First-principles data

At the HSE06 hybrid DFT level, nitrogen on oxygen's site with extra hydrogen near the interface of amorphous SiO₂ on amorphous InGaZnO₄, model 2 (3.5 angstroms inside the InGaZnO₄ (amorphous) from interface 2) (remark: one site in one model; not checked against measurements) shows a binding energy (positive if bound) relative to interstitial H 5.0 Å into the amorphous InGaZnO4 (Fermi level at the CBM of amorphous InGaZnO4) of 0.88 eV.